MnBe3Se4 in No. 215 | HSE06 (remark: not the ground state) | m_h* (harmonic average over directions): 0.446 mₑ | maximum local spin moment: 4.438 Bohr magnetons | E_mix (ref. BeSe and MnSe, both F-43m): 67.12 meV/atom
ordered In0.75Ga0.25Se in No. 6, 2D slab, 2-layer-thick film | rev-vdW-DF2 (remark: doubtful) | m_h* (harmonic average over directions): 1.927 mₑ
In2SnTeO8 in Cmmm | mTASK | m_h* (harmonic average over directions): 1.603 mₑ
Ba2SiTeS3 in No. 9 | PBEsol | m_h* (harmonic average over directions): 0.550 mₑ | E_mix (ref. Ba2SiS4 and Ba2SiTe4, both Ama2): -11.62 meV/atom
ordered W0.5Mo0.5SeTe in No. 12 | r2SCAN+D3(BJ) | m_h* (harmonic average over directions): 1.083 mₑ
InAsO4 in No. 141 | PBEsol | m_h* (harmonic average over directions): 2.622 mₑ | Hill shear modulus: 55.40 GPa | Hill-averaged Young's modulus: 146.9 GPa | elastic stiffness coefficient c11: 212.1 GPa | elastic stiffness coefficient c12: 53.61 GPa
Cd3Zn2Se3S2 in Cm | PBEsol+D3(BJ) | m_h* (harmonic average over directions): 0.574 mₑ
ordered Ba0.5Sr0.5GeN2 in No. 82 | HSE06 | m_h* (harmonic average over directions): 0.953 mₑ
CuAgB2Se4 in No. 82 | PBEsol (remark: doubtful) | m_h* (harmonic average over directions): 0.474 mₑ
LiH2N in No. 15 | r2SCAN+D3(BJ) | m_h* (harmonic average over directions): 1.213 mₑ
ordered Sc0.4In0.2Al0.4N in No. 44 | r2SCAN+D3(BJ)-ATM | m_h* (harmonic average over directions): 0.522 mₑ
ordered Hg0.6Zn0.4S in No. 8 | PBEsol (remark: doubtful: the gap is so narrow that the bands may be inverted) | m_h* (harmonic average over directions): 0.107 mₑ
GeAsF5 in P1 | r2SCAN+rVV10 (remark: doubtful: two programs disagree under rev-vdW-DF2) | m_h* (harmonic average over directions): 2.539 mₑ
InSbS in No. 8, 2D slab, 1-layer slab | TASK | m_h* (harmonic average over directions): 0.778 mₑ
Zn3SSe2 in Cc | PBEsol | m_h* (harmonic average over directions): 0.266 mₑ
Mg3Lu2ScN3O3 in No. 12 | HLE16 | m_h* (harmonic average over directions): 0.394 mₑ
HfSnS4 in No. 11 | r2SCAN+D3(BJ) | m_h* (harmonic average over directions): 0.788 mₑ
AgZnCdAlS4 in No. 82 | r2SCAN (remark: doubtful) | m_h* (harmonic average over directions): 0.705 mₑ
ordered Mg0.25Cd0.75Se in No. 215 | vdW-DF3-opt1 | m_h* (harmonic average over directions): 0.241 mₑ
SrLiBiTe3 in No. 11 | r2SCAN | m_h* (harmonic average over directions): 0.658 mₑ
SbAsSSe2 in Cm | r2SCAN+D3(BJ) | m_h* (harmonic average over directions): 0.427 mₑ | median optical transition energy: 2.659 eV | E_mix (ref. Sb2SSe2 and As2SSe2, both R-3m): -1.050 meV/atom
HgTeSe2 in No. 12 | MVS | m_h* (harmonic average over directions): 0.586 mₑ
CaS2C2O6F6 in R-3, sheet, 2 layers | rVV10 (remark: doubtful) | m_h* (harmonic average over directions): 3.516 mₑ
FeGaAl in No. 107 | MGGAC | m_h* (harmonic average over directions): 0.277 mₑ
Ga8Te3Se5 in Cm | r2SCAN+rVV10 | m_h* (harmonic average over directions): 0.289 mₑ
K2BaCd2Te4 in No. 12 | HISS (remark: doubtful) | m_h* (harmonic average over directions): 0.667 mₑ
RbLiTe in P4/nmm | HSE06 (remark: doubtful) | m_h* (harmonic average over directions): 0.774 mₑ
NaSbSe2 in No. 12 | optB88-vdW (remark: doubtful) | m_h* (harmonic average over directions): 0.953 mₑ
AgAuCl4 in No. 15 | optB88-vdW | m_h* (harmonic average over directions): 1.521 mₑ
CrSeI in P21/m, sheet, 2 layers | HSE12s | m_h* (harmonic average over directions): 0.580 mₑ | maximum local spin moment: 3.266 Bohr magnetons
BaSn2O3 in No. 63 | AM05 | m_h* (harmonic average over directions): 0.302 mₑ
TlAu3O6 in No. 12 | r2SCAN+D3(BJ) | m_h* (harmonic average over directions): 1.272 mₑ